First-principles data

| crystal | symmetry | case | theory | unit cell dimension a [Å] | lattice parameter c [Å] | mean distance between the dopant and its 4 nearest neighbours [Å] | relative change in mean atomic volume [%] |
|---|---|---|---|---|---|---|---|
| HgSTeZn | P63mc, #186 | substitutional arsenic on the tellurium site, substituted fraction x = 1/8 | r2SCAN | 4.225 | 13.85 | 2.450 | -1.700 |